First-principles data

formula, symmetry, case, functional, remark, result, lab value
half-Heusler TiNiSb, -, (100)-oriented surface, r²SCAN+rVV10, -, WF 4.08 eV, -
ordered Sb2Te1.5S1.5, "Pmc21, No. 26", -, HSE06+D3, -, volume 27.8 Å^3/atom, -
α-V2O5, "Pmmn, No. 59", -, HSE06+D3, -, average lattice thermal conductivity without isotope scattering at 300 K from the Boltzmann transport equation using HSE06 6.54 W/mK; HSE06 isotope effect P = κ_pure/κ_nat − 1 on the lattice thermal conductivity at 300 K 0.15 %, -
LaRhGe2, "Cmcm, No. 63", -, r²SCAN, -, theoretical energy gap 0.00 eV, -
beta-Li2TiO3, "C2/c, No. 15", -, HSE06, without LO-TO splitting, maximum zone-center phonon frequency (no LO-TO splitting) 755 1/cm, -
ullmannite-type IrSbSe, -, -, r²SCAN+rVV10, -, volume 19.9 Å^3/atom, -
YNiIn2, "Cmcm, No. 63", -, r²SCAN, -, D_calc 7.60 g cm⁻³; energy above the lowest-energy combination of other phases -24 meV/atom; cohesive energy Ec 3.92 eV per atom; DOS at EF 0.41 per eV per atom, -
CuHg2InSe4, I-4, temperature: 300, Boltzmann equation in the hybrid HSE06, -, mean relative phonon linewidth at 300 K (HSE06) 4.6 %; relative coherence contribution to the lattice thermal conductivity at 300 K (HSE06) 6.82 %, -
BaLaO, "P4/nmm, No. 129", -, r²SCAN+rVV10, -, D_calc 4.22 g cm⁻³; energy above the lowest-energy combination of other phases 45 meV/atom; cohesive energy Ec 5.13 eV per atom; DOS at EF 0.57 per eV per atom, -
ordered Cd0.5Zn0.5GeP2, "I-4, No. 82", -, "AMSET without the carriers' screening of phonons (r²SCAN's bands fitted to HSE06's, with spin-orbit coupling)", -, "n-type Seebeck coefficient S (10¹⁹ cm⁻³, 600 K, AMSET) -311 μV/K; Fröhlich scattering rate for electrons in the pristine material at 600 K 22.7 per ps; relative contribution of polar optical phonons to electron scattering in the pure crystal at 600 K 84 %; AMSET n-type conductivity at 600 K for n = 10¹⁹ cm⁻³ 216 S/cm", -
2H-YCuO2, -, -, r²SCAN, -, volume 15.3 Å^3/atom, -
CaPdBi, "Pnma, No. 62", -, r²SCAN+rVV10, -, elastic shear modulus 28 GPa; Young's modulus E 74 GPa, -
Zn2InSbO6, "R3, No. 146", -, r²SCAN, -, static relative permittivity 15.6, -
ZnAlPSe, "R3m, No. 160", -, "HSEsol, of the electrons alone, at long wavelengths", -, birefringence 0.029; refractive index n 2.592, -
In2SeS2, "I41md, No. 109", -, r²SCAN+rVV10, -, net magnetization 0.00 Bohr magnetons per atom, -
SnSe3, "P21/m, No. 11", -, r²SCAN+rVV10, -, r2SCAN full-QHA average linear CTE at 300 K 31.2 ppm/°C; percentage of the positive CTE contribution offset by negative-Grüneisen modes at 300 K (r2SCAN) 5 %; E·⟨αL⟩² (⟨αL⟩ from vdW-corrected r2SCAN at T = 300 K) 18.8 J/(m³ K²), -
Cd2Si2AsP3, C2, -, HSE06, -, theoretical Eg (direct) 1.91 eV, -
Pr2C2H, "C2/c, No. 15", -, r²SCAN, 4f levels left out, theoretical energy gap 0.00 eV, -
SrGdBi, I4/mmm, -, r²SCAN+rVV10, -, volume 34.6 Å^3/atom, -
SrNi2Si, Pmmn, -, r²SCAN+rVV10, -, intermediate-to-maximum principal plasma frequency ratio 0.99; solar-weighted absorptance of a planar surface 44 %; luminous transmittance in daylight (10 nm film) 32.2 %, -
pseudobrookite Sc2TiO5, -, "temperature: 900, bands: hse06, carriers: holes, doping: 19", "strained cells' levels (r²SCAN, without spin-orbit coupling)", -, deformation potential E_def of the valence band 1.6 eV, -
Sr2RuN2, "I4/mmm, No. 139", (001)-oriented surface, r²SCAN, -, surface energy γ 0.63 J m-2, -
Mg(ClO4)2, "P21/c, No. 14", -, r²SCAN+rVV10, -, D_calc 2.70 g cm⁻³; energy above the lowest-energy combination of other phases 66 meV/atom; cohesive energy Ec 3.07 eV per atom, density = 2.6 g/cm³ (given as specific gravity)
ZnScGaO4, "R3m, No. 160", -, r²SCAN, -, high-frequency dielectric constant ε∞ 4.03, -
La2IrGa, "P21/m, No. 11", -, r²SCAN, -, "vF (rms) 3.56 10⁵ m/s; ħω_p,a 2.80 eV; ωp,b 3.90 eV; plasma frequency along the c axis 2.73 eV", -
LiSc4Se5S, "C2/m, No. 12", -, r²SCAN, -, enthalpy of formation -1.93 eV per atom, -
Sr3Rh2, "Cmmm, No. 65", -, r²SCAN, -, largest atom-resolved magnetic moment 0.29 μ_B; spontaneous magnetization 0.04 T; magnitude of the spin polarisation of the Fermi-level density of states 0.00 %; energy change from FM to the most stable non-FM ordering 5 meV per magnetic atom, -
BaMg2P2, "P-3m1, No. 164", -, r²SCAN, -, enthalpy of formation -1.13 eV per atom, -
Tb2PtGa4Si2, I4/mmm, -, r²SCAN, -, "r2SCAN plasma frequency 4.72 eV; r2SCAN resistivity of a square wire of width 8 nm at 300 K 37.1 μΩ-cm; phonon contribution to the resistivity at 77 K (Ziman formula, r2SCAN meta-GGA) 5.46 μΩ-cm; r2SCAN Drude scattering time τ at 300 K 6.5 fs; phonon-limited temperature coefficient of resistivity α (300 K) 0.363 % per K; ρ_max/ρ_min over crystal directions in r2SCAN 3.21", -
hexagonal GaP, -, -, the Bethe-Salpeter equation for an X-ray absorption spectrum (on r²SCAN's bands), -, BSE absorption cross-section at the first P K-edge peak 0.31 Mb, -
Y6RhS5, C2/m, (131) surface, r²SCAN, -, surface energy γ 0.78 J m-2, -
Y2ReAl3, "P63/mmc, No. 194", -, r²SCAN, -, elastic shear modulus 68 GPa; Young's modulus E 168 GPa, -